DFT results

1. amorphous Si36O75H6 cell representing SiO2 with one OH per six silicon atoms, reaction Si-O + CH3OH → Si-OCH3 + H-O of one molecule with one Si-O bond, at one 1.63 Å bond picked for a low transition state, with the attacked Si bonded to 4 O, and the leaving O to 2 Si at an angle of 138° to the bond: PBE0-D3(BJ) on r2SCAN+rVV10 geometries (remark: barely checked against measurements; the glass is a bond-switching model; probably about 0.2 eV too low, to judge by coupled cluster on molecules) ETS (vs. free gas + empty glass) 0.17 eV, activation energy relative to the molecule's lowest-energy state next to the bond 0.74 eV
2. H-free a-SiO_xC_y with 9 at.% C (cell composition Si42C10O64), reaction Si-C + HBr → Si-Br + H-C of one molecule with one Si-C bond, at one 1.97 Å bond picked for a low product, with the attacked Si bonded to 3 O and 1 C, and the leaving C to 4 Si at angles of 100°, 110° and 111° to the bond: PBE0-D3(BJ) on r2SCAN+rVV10 geometries (remark: barely checked against measurements; the glass is a bond-switching model; other bonds change too; probably about 0.2 eV too low, to judge by coupled cluster on molecules; the highest of 2 saddles; a higher saddle may lie on the way) ETS (vs. free gas + empty glass) 1.31 eV, activation energy relative to the molecule's lowest-energy state next to the bond 1.79 eV